With HSE, we obtain for a defect pair of W on the Hf site and a H interstitial (W_{Hf}–H_{i}) in HfZrO4 (space group Pc) (polar orthorhombic phase, Hf and Zr in alternate (001) planes, charge -2, spin 1/2, about C1 symmetry, nucleus: Zr with 7 O at 2.03 to 2.35 Å, 3.76 Å from the atom with the most spin) (remark: hardly checked against measurements for such a metal; the isotropic part is numerically unsure by about 3 MHz; the isotropic part lacks core polarization) an isotropic hyperfine parameter a for zirconium-91 of -8.00 MHz. With HSE, we obtain for Se on the O site (Se_{O}) in m-ZrO2 (charge +1, spin 1/2, on the O site with 3 Zr at a mean 2.09 Å, about C1 symmetry, nucleus: Zr with 6 O at 2.05 to 2.28 Å and 1 Se at 2.54 Å, 2.54 Å from the atom with the most spin) (remark: this charge is never the stable one; the isotropic part is numerically unsure by about 3 MHz; the isotropic part lacks core polarization) an isotropic hyperfine parameter a for zirconium-91 of -15.3 MHz. With PBEsol on HSE06 geometries, we obtain for N on O's site next to P on Si's site in ZrSiO4 (space group I41/amd) (charge -1, spin 1/2, about C1 symmetry, nucleus: Zr with 8 O at 2.20 to 2.32 Å, with the most spin) (remark: hardly checked against measurements for such a metal; this charge is never the stable one; much of the isotropic part may be the PAW potential's error; the isotropic part is numerically unsure by about 3 MHz; the orbital term is left out, and may be large; the isotropic part lacks core polarization) an isotropic hyperfine parameter a for zirconium-91 of 84.8 MHz. With HSE, we obtain for a defect pair of Zr on the Hf site and a native O interstitial (Zr_{Hf}–O_{i}) in ferroelectric orthorhombic HfO2 (charge +1, spin 1/2, about C1 symmetry, nucleus: Zr with 8 O at 2.05 to 2.30 Å, part of the defect, 2.2 Å from the atom with the most spin) (remark: this charge is never the stable one; the isotropic part is numerically unsure by about 3 MHz; the electron may be partly the host's own; the isotropic part lacks core polarization) an isotropic hyperfine parameter a for zirconium-91 of 5.27 MHz.